Simulation summary

InTe, freestanding sheet / DFT-PBEsol / IP: 5.5 eV
InGa2TeSe2, freestanding sheet, +3% uniaxial strain in its plane, at right angles to a shortest lattice vector / WC (remark: doubtful) / IP: 5.2 eV